Calculated properties

We ran r2SCAN on tetragonal VCu$_{2}$Zn$_{3}$ in P4/mmm and found that its abs(C$_{Q}$) for Cu is 9.68 MHz and its max. NQR freq. (Cu) is 4.84 MHz.
We ran HSE06 on orthorhombic InI in Cmcm and found that its calculated band gap is 1.41 eV.